First-principles data

* trigonal Cr2 K3 Na1 O8 (space group No. 164), +3% uniaxial strain along [0001]: DFT (LDA) (remark: doubtful) hole eff. mass (directional harmonic avg.) 3.833 m₀